According to DFT-HSE06, CsNaCd2P2 (P-3m1) has a calculated E_gap of 1.02 eV.
At the DFT-r2SCAN level, tetragonal AgNiTe (P4/nmm) shows a calculated density of 8.733 g/cc, a mean nearest-neighbour (NN) spacing of 2.666 Å, a lattice parameter a of 4.263 Å, a unit cell dimension c of 6.154 Å and an average of the 10 shortest interatomic distances from the Ag site of 2.928 Å.